First-principles data

## GaAl3Sb3As [Amm2]
r2SCAN meta-GGA results
excess enthalpy over a mechanical mixture of Amm2 GaAl3As4 and Amm2 GaAl3Sb4: 42.57 meV per atom